{"compound": "PdPt₂Te₃Se₃", "space_group": "R3, #146", "method": "HSE12", "density of electronic states g(E) within roughly 0.4 eV on either side of the Fermi level [states/eV per atom]": 0.255}